Cd₂Hg₄Se₃Te₃ (space group Cm), Ga replacing Hg (Ga_Hg) (next to 2 Se and 2 Te), 1-in-12 replacement; r2SCAN (remark: doubtful); substitutional energy -0.27 eV
Ga₃BP₄ (space group Amm2), neutral native B interstitial (Bᵢ), 32-atom host supercell; r2SCAN; maximum host-atom displacement 0.782 Å
GdPdCd (space group P31m), Ag substituting for Pd (next to 6 Cd and 3 Gd), 1 in 9; PBEsol; a 7.570 Å; c-axis lattice parameter 3.882 Å; doped-site bond distance d_avg, averaged over the 9 nearest neighbours 2.888 Å; relative change in volume per atom 0.571 %
SiTe (space group C2), sheet, 3 layers; rVV10; calculated bandgap 0.23 eV [expt.: bulk SiTe (amorphous): optical gap 1.24 eV (mobility edge to mobility edge transition, pump-probe reflectivity)]
ScAsS (space group P4/nmm), (100) surface plane, film thickness 10.9 Å; HSE06; calculated minimum direct band gap 1.040 eV
ZrTiC₂ (space group R3̄m), (112̄0) surface plane, film thickness 6.4 Å; r2SCAN; workfunction 3.33 eV
Na₃CrSiCO₇ (space group P2₁/m); r2SCAN+rVV10; magnetic moment 0.23 μB/atom
C (space group Fd-3m), Se substituting for C, 1 in 54; r2SCAN; a 3.615 Å; doped-site bond distance d_avg, averaged over the 4 nearest neighbours 1.831 Å; relative change in volume per atom 4.390 %
CsCl-type nickel monoaluminide; HSE03; near-Fermi-level density of states (DOS, window half-width ≈ 0.4 eV) 0.310 states/eV per atom
K₂Te₅ (space group C2/m), Br replacing Te (Br_Te) (4-fold site), 1-in-20 replacement; HSE06; calculated energy gap between occupied and unoccupied states 0.000 eV
rock-salt scandium nitride, neutral native N interstitial (Nᵢ), supercell of 32 atoms, under scandium-rich conditions; PBEsol (remark: doubtful: a missing or small moment may come from starting with too little spin, or none); formation enthalpy 8.08 eV
PtTa2Te6 (space group C2/m); optB88-vdW (remark: doubtful: it includes the strain energy of another functional's geometry); E_form -0.31 eV atom⁻¹
WPd₃Cu₂ (space group P4/mmm), Cr replacing W (Cr_W), 1-in-4 replacement; PET-OMat-S (machine-learned potential); substitutional energy 0.15 eV
Ni₄AgIn (space group F4̄3m), Fe replacing Ni (Fe_Ni), 1-in-16 replacement; HISS; near-Fermi-level density of states (DOS, window half-width ≈ 0.4 eV) 0.263 states/eV per atom; spin polarisation of the electronic states near the Fermi level -15.05 %; net spin magnetization integrated over the cell 14.36 μB; largest on-site spin moment 3.258 μB
RbTlI₂ (space group R3m), (112̄0) surface plane, film thickness 9.8 Å; HSE06; calculated minimum direct band gap 3.774 eV
4Hc-TaSe2 (space group P63mc), Cd substituting for Ta (site 1 of 2), 1 in 12; rVV10; near-Fermi-level density of states (DOS, window half-width ≈ 0.4 eV) 0.632 states/eV per atom
In₂Si₂O₇ (indium disilicate) (space group C2/m), Pd replacing In (Pd_In), 1-in-6 replacement; vdW-DF2; net spin magnetization integrated over the cell 1 μB; largest on-site spin moment 0.600 μB
hexagonal lanthanum oxysulfide (space group P3̄m1), As replacing S (As_S), 25% As doping, +3% biaxial strain in the (0001) plane; WC; net spin magnetization integrated over the cell 1 μB; largest on-site spin moment 0.470 μB
LaAuZn₂In (space group I4̄m2), (100) surface plane, film thickness 6.5 Å; AM05 (remark: doubtful: it includes the strain energy of another functional's geometry); surface energy σ 1.20 J/m^2
La6Co2Ni (space group P-31m), (10-10) surface, 11.9 Å film; AM05; near-Fermi-level density of states (DOS, window half-width ≈ 0.2 eV) 1.130 states/eV per atom
SnSSe (space group C2/c), sheet, 1 layer; PET-OMAD-S (machine-learned potential) (remark: doubtful: it includes the strain energy of another functional's geometry); E_form -0.38 eV atom⁻¹
Au₈Ga₃Sn₂ (space group C2/m), Ge replacing Ga (Ge_Ga) (8-fold site), 1-in-6 replacement; MS1 (remark: doubtful: it includes the strain energy of another functional's geometry); substitutional energy 0.50 eV
VCr7C4O4 (space group Cm); PBEsol+DMFT; max. long-lived d moment (PM state) 1.228 μB; maximum instantaneous local moment of a d shell 2.255 μB; quasiparticle mass renormalization 2.166
MgCu₂SiTe₃S (space group Pc); MACE-MPA-0 (machine-learned potential); GH 18.24 GPa; polycrystalline Young's modulus (Hill) 48.77 GPa; highest phonon frequency at q = 0 for the cell used in the calculation 390.9 cm⁻¹; MgCu₂SiS₄–MgCu₂SiTe₄ mixing energy (Pmn21 endmembers as reference) 23.13 meV atom⁻¹; Voigt-Reuss-Hill Poisson ratio ν_VRH 0.337; longitudinal acoustic velocity (polycrystalline average) 3.966 km/s